## CaMn<sub>3</sub>O<sub>5</sub> [P2<sub>1</sub>/m]
r2SCAN+U results
net spin moment: 0.00 μ_B/atom

## Co<sub>4</sub>Rh [I4/m]
r²SCAN results
net spin moment: 1.72 μ_B/atom

## Y<sub>5</sub>AgIn<sub>4</sub> [P4/mmm]
r²SCAN results
net spin moment: 0.02 μ_B/atom

## Cs<sub>2</sub>VSe<sub>2</sub>S [C2/m]
r2SCAN+rVV10 results
net spin moment: 0.00 μ_B/atom